Calculated properties

HSE06 run on TlMgFeCl5 (C2/c) finished: calculated min. direct gap = 3.65 eV, calculated energy gap including spin-orbit interaction = 3.64 eV
HSE06 run on CdGaAlTeS₃ (P1, no. 1) finished: calculated min. direct gap = 3.05 eV, calculated energy gap including spin-orbit interaction = 2.98 eV, calculated smallest same-k valence-to-conduction gap with SOC = 2.98 eV